First-principles data

Calculations on C13H6F5N (P-1) with r2SCAN+rVV10 yield a fluorine 2p occupation number per atom of 5.2 and a VBM-referenced center of mass of the occupied F 2p partial DOS of -6.57 eV.